DFT results

Calculations on F-43m ZnS(100) on Pnma CaMnO3(010) with r²SCAN+rVV10 with HSE06 band edges yield a VBO (film relative to the substrate) of 1.12 eV and a CBO (film relative to the substrate) of 2.61 eV.